OH on the θ-CuAl₂(101) surface terminated by Al and Cu by rev-vdW-DF2 => nearest surface Al distance from adsorbate O 1.78 angstrom, nearest surface Cu distance from adsorbate O 2.16 angstrom, O–H bond length in the adsorbate 0.97 angstrom